First-principles data

Task: estimate the r²SCAN result for one added water molecule (whole or as two hydroxyls) in amorphous InGaZnO4 (cooled at 3 K/ps) (remark: a learned potential made the glass; not checked against measurements, and a related check on crystals missed).
Answer: standard deviation over sites beside voids of the energy as two hydroxyls less that as the whole molecule 0.42 eV